Computed values

gas-phase dissociative electron attachment e⁻ + MoCl3(NEtMe) → MoCl2(NEtMe)⁻ + Cl by PBE0-D3(BJ)//ωB97X-D3(BJ) (remark: not checked against measurements) => thermochemical threshold at 0 K 2.22 eV
Ta in place of one Ti atom 4.0 Å below the Al-terminated Al3Ti(110) surface by r2SCAN+rVV10 on rescaled rev-vdW-DF2 geometries (remark: the same calculation in rev-vdW-DF2 missed its lab check on pure metals) => E$_f$(Ta_Ti) with respect to solid Ta and Ti 0.21 eV
the reaction CH3N* → CH2N* + H* on Si-terminated C49-TiSi2(021) (axes a < c < b) by harmonic transition-state theory on rev-vdW-DF2 (remark: this method missed its lab check on barriers) => log10 k$_f$(200 °C) in s⁻¹ 4.4, log10 k$_f$(300 °C) in s⁻¹ 5.8, log10 k$_f$(400 °C) in s⁻¹ 6.9, base-10 logarithm of the per-site reverse rate constant in s⁻¹ at 300 °C and unit coverages 7.2
AlN(10-10), with one F on each top Al and one H on each top N, etch step *AlF + *N + HF(g) + HF(g) → *AlF-F + *N-H + HF(g) (HF splitting its H-F bond over AlF and N, with a second HF as the proton's relay), 0.93 nm² cell by r2SCAN+rVV10 (remark: the saddle covers only a later part of the step) => barrier ZPE correction (referenced to the adsorbed initial state) -0.05 eV, ΔE$_{ZPE}$ of the transition state vs. separated reactants 0.10 eV
amorphous InGaZnO$_4$ (a-InGaZnO$_4$), O atom (of a hydroxyl; neighbours In at 2.15 Å (which has 6 O), In at 2.25 Å (6 O), In at 2.51 Å (6 O); H at 0.991 Å; 0.99 Å from the defect) at interstitial H (charge +1; as a hydroxyl; nearest metals In at 2.5 Å, In at 2.7 Å, Ga at 2.7 Å, Ga at 2.9 Å and In at 3.1 Å) by HSE06 ΔSCF on r2SCAN geometries (remark: a learned potential made the glass; without the cell's charged background, about 0.2 eV higher per unit of positive charge) => O 1s binding energy relative to the average for oxygen in the defect-free film 1.46 eV
β-Si3N4(0001) with 6.0 F and 6.0 NH per nm², O atom (in C4H12HfO4; bonded to C and Hf; one of 2 alike) of reacted Hf(OMe)4 (turned into C4H12FHfO4 (with F from the slab, on Si)), coverage 0.67 per nm² by PBEsol ΔSCF on r2SCAN+rVV10 geometries (remark: not checked against measurements; other products may be lower) => O 1s core-electron binding energy shift (ΔCEBE) relative to O bonded to both C and Hf in gas-phase tetramethoxyhafnium -0.71 eV
BaAl2Ge2 (I4/mmm), r2SCAN structure by r2SCAN+SOC + Boltzmann transport with a constant mean free path (remark: the same calculation in r2SCAN missed its lab check) => initial slope dρ_H/dB of the ordinary Hall resistivity for B ∥ a at 295 K (negative if electron-like) 22.5 ×10⁻¹⁰ m³/C, ordinary part of the weak-field Hall coefficient at 295 K for H//c (R$_H$ < 0 if electron-like) -5.46 ×10⁻¹⁰ m³/C, ordinary ⟨R$_H$⟩ (295 K, B → 0, orientation average) 13.2 ×10⁻¹⁰ m³/C
a free-standing (110) film of 4 cation layers cut from tetragonal (P42/nmc) HfO2, indexed on a 3.6 × 3.6 × 5.2 Å cell, with 2 × (O replaced by 2 F) on each face per 26 Å² cell by LDA on r2SCAN+rVV10 geometries (remark: not checked against measurements; the film left that phase as it relaxed, and what it became depends on the search) => area-normalized excess energy ΔE/2A (average of both faces, relative to the crystal and free HF and H$_2$O at 0 K) -1.707 J m-2, total energy referenced to the monoclinic (P21/c) bulk crystal and isolated HF and H$_2$O at T = 0 K -578.2 meV per cation, vacuum-level difference ΔE$_{vac}$ between the two sides (absolute value) 0.00 eV
bare (110) face of molybdenum, reaction MoOF4 → MoOF3* + F* at a full inhibitor layer of acetylacetone (enol) (bound by Hacac → C5H7O2* + ½ H2; 3.3 per nm²), 1.54 nm² supercell, gas pressure 10 Pa by transition-state theory on optB88-vdW//r2SCAN+rVV10 (remark: not checked against measurements; each molecule is taken to wait as the bound ion; from a constrained structure, not a true saddle; other bonds change too; the adsorbed precursor is ionized, so this holds only at about one per cell; the top may be a constrained point on the way into the layer; with estimated vibrations) => Arrhenius activation energy for reaction from the adsorbed state (400 °C) 1.87 eV, log10 of the rate constant from the adsorbed state in s⁻¹ at 400 °C -1.7, log10 of the site-normalized forward reaction rate in s⁻¹ at 400 °C, treating the reaction as irreversible -5.0
a-SiO$_2$ with a surface OH coverage of 4.1 per nm², reaction O-H* + Ru(dmbd)(CO)3 → O-Ru(CO)3(dmbd·H)* (Ru(dmbd)(CO)3 = tricarbonyl(2,3-dimethylbutadiene)ruthenium) at a full inhibitor layer of (dimethylamino)trimethylsilane (bound by SiMe3(NMe2) + H* → SiC3H9* + C2H7N; 2.8 per nm²), 1.45 nm² supercell, gas pressure 10 Pa by transition-state theory on HSE06-D3(BJ)//r2SCAN+rVV10 (remark: not checked against measurements; a higher saddle may lie on the way; one patch of a glass that a learned potential made; the slab has a lower form; with estimated vibrations) => Arrhenius activation energy for reaction from the adsorbed state (250 °C) 3.78 eV, log10 of the rate constant from the adsorbed state in s⁻¹ at 250 °C -25.3, log k$_b$ (base 10, backward reaction, s⁻¹) at 250 °C -2.3, log10 of the reactive uptake coefficient at 250 °C -38.9
interstitial hydrogen in amorphous indium zinc oxide (In:Zn = 2:1), structure 2, 168 atoms per cell, E$_F$ = E$_C$, μ = ½E(H$_2$) by DD-PBE0 (remark: a learned potential made the glass; the activation energy is too high, to judge by measurements) => formation energy of the most stable site plus percolation barrier for migration, charge +1 -0.02 eV
GaN (gallium(III) nitride), Pd diffusing interstitially, path: the lowest for long-range travel within one plane, charge +2 by HSE06 (remark: a change of spin could lower the barrier; a rival form or path lies close; not checked against measurements) => migration volume (positive if pressure raises the barrier) 3.7 Å3